First-principles data

shorted FeCAP made of (001)-oriented Pca21 Hf₀.₅Zr₀.₅O₂ and (111)-oriented, titanium-terminated TiN electrodes, 8 cation planes thick, ordered alloy, rock-salt TiN strained to fit the film, abrupt single-domain model, polarization counted from cubic fluorite, polarized from bottom to top, with one added O atom between cation planes 3 and 4 from the bottom, one per 79 Å², neutral cell by RPBE on r2SCAN+rVV10 geometries (remark: not checked against measurements; the film became distorted at an interface) => formation energy of the added O (relative to O2 at 0 K, uncorrected) -2.26 eV